RPBE on rescaled r²SCAN geometries predicts that a pair of carbon and hydrogen interstitials in Cu in Fm-3m, No. 225 (108-atom host supercell) (remark: not checked against measurements) has an E<sub>bind</sub> for the most energetically favourable geometry found (positive if bound) of 0.010 eV.